Computed values

## ordered Mg0.5Zn0.5S0.75Te0.25 [P3m1], neutral magnesium vacancy (VMg) (next to 1 S and 3 Te), supercell size: 32 atoms, reference: pure elements
DFT (PBEsol) results
formation enthalpy: 1.97 eV

## TiPt4Se10 (titanium platinum selenide) [P-3m1], neutral native platinum interstitial (Pt_{i}), supercell size: 45 atoms, reference: pure elements
r2SCAN meta-GGA results
remark: doubtful: it includes the strain energy of another functional's geometry
formation enthalpy: 0.93 eV

## CdZn2SSe2 [I-4m2], neutral selenium vacancy (VSe), supercell size: 30 atoms, reference: pure elements
HSE06 hybrid DFT results
remark: doubtful: it includes the strain energy of another functional's geometry
formation enthalpy: 2.73 eV

## CdHg5STe5 [Cm], neutral antisite tellurium on the mercury sublattice (TeHg) (site 5 of 5), supercell size: 36 atoms, reference: pure elements
DFT (PBEsol) results
formation enthalpy: 1.59 eV

## Cr-Ag compound CrAg7 [Fm-3m], neutral silver vacancy (VAg) (next to 12 Ag), 32-atom cell, Cr-rich growth conditions
HSE06 hybrid DFT results
remark: doubtful: it includes the strain energy of another functional's geometry
formation enthalpy: 0.89 eV

## La3CoGaS7 (lanthanum cobalt gallium sulfide) [P63], neutral copper interstitial (Cu_{i}), supercell size: 24 atoms, reference: pure elements
AM05 results
remark: doubtful: it includes the strain energy of another functional's geometry
formation enthalpy: 0.41 eV

## ordered Si0.5Ge0.5 [Pmmn], neutral lithium interstitial (Li_{i}), 32-atom cell, Ge-rich growth conditions
r2SCAN+rVV10 results
remark: doubtful: it includes the strain energy of another functional's geometry
formation enthalpy: 0.24 eV

## Zr5C4N [C2/m], neutral zirconium vacancy (VZr) (site 1 of 3), supercell size: 30 atoms, reference: pure elements
DFT-LDA results
remark: doubtful: it includes the strain energy of another functional's geometry
formation enthalpy: 9.91 eV

## CaCuAs (calcium copper arsenide) [P31m], neutral arsenic vacancy (VAs) (next to 6 Ca and 3 Cu), supercell size: 27 atoms, reference: pure elements
DFT (PBEsol) results
formation enthalpy: 3.39 eV

## Pt4Pd3Al [I4/mmm], neutral Al-on-Pd antisite (next to 4 Pd and 8 Pt), 32-atom cell, from the pure elements
r2SCAN meta-GGA results
formation enthalpy: -2.35 eV

## LaYSbO2 [I4mm], neutral Sb vacancy, 25-atom cell, from the pure elements
HSE06 hybrid DFT results
remark: doubtful: it includes the strain energy of another functional's geometry
formation enthalpy: 1.00 eV

## ScGa2Al3N6 (scandium gallium aluminum nitride) [P3m1], neutral nitrogen vacancy (VN) (site 2 of 6), supercell size: 36 atoms, reference: pure elements
DFT (PBEsol) results
formation enthalpy: 4.22 eV

## Zr-Pd-Zn-Al compound Zr2Pd4ZnAl [P-3m1], neutral zinc vacancy (VZn), supercell size: 72 atoms, reference: pure elements
DFT-LDA results
remark: doubtful: it includes the strain energy of another functional's geometry
formation enthalpy: 2.13 eV

## Mg-Sn compound Mg5Sn2 [C2/c], neutral antisite magnesium on the tin sublattice (MgSn), 28-atom cell, Mg-rich growth conditions
r2SCAN+SOC results
remark: doubtful: it includes the strain energy of another functional's geometry
formation enthalpy: 0.31 eV

## Ag3AuS2 (silver gold sulfide) [C2/c], neutral silver vacancy (VAg) (12-fold site), supercell size: 24 atoms, reference: pure elements
r2SCAN meta-GGA results
formation enthalpy: 0.57 eV

## CaFeB (calcium iron boride) [P4/nmm], neutral calcium vacancy (VCa), supercell size: 24 atoms, reference: pure elements
SCAN+rVV10 results
remark: doubtful: it includes the strain energy of another functional's geometry
formation enthalpy: 2.25 eV